Simulation summary

Task: estimate the DFT (PBEsol) result for a neutral Pt vacancy in Pt3In in P63/mmc (24-atom cell).
Answer: density of states within about 0.4 eV of the Fermi level 0.685 states/eV per atom

Q: What does MS1 give for In2Au2Mg3Ge2 in No. 8?
A: The density of states within about 0.4 eV of the Fermi level is 0.307 states/eV per atom.